Crystal & Symmetry & Functional & Remark & Energy of mixing from LiBr and LiI in the Fm-3m structure [meV/atom] \\
\hline
ordered LiI0.5Br0.5 & P4/mmm, No. 123 & vdW-DF & doubtful: it includes the strain energy of another functional's geometry & 23.35 \\